We ran DFT-r2SCAN on Sr2PtSi3 (P6/mmm) and found that its R at λ = 450 nm is 36 %, its R at λ = 550 nm is 37 %, its R at λ = 633 nm is 33 % and its R at λ = 650 nm is 33 %.
We ran DFT-r2SCAN on Ca2Al7 (R-3m) and found that its R at λ = 450 nm is 69 %, its R at λ = 550 nm is 69 %, its R at λ = 633 nm is 69 % and its R at λ = 650 nm is 69 %.